First-principles data

Calculations on a substitutional Sn impurity adjacent to a substitutional Te impurity (Sn_Si–Te_Si) in diamond cubic Si (Fd-3m, cubic) (charge 0, atom: Sn with 3 Si at 2.51 to 2.52 Å and 1 Te at 2.85 Å, part of the defect) with r2SCAN ΔSCF (remark: such values missed their lab check, which had only other elements; one k-point can split like atoms by about 0.3 eV; less sure, as charge may have moved towards the hole) yield a Sn 3d core-level binding energy shift relative to substitutional Sn on the Si site in charge state 0 of 0.28 eV and a final-state component of the Sn 3d CLS (vs. Sn_Si with q = 0) of -0.28 eV.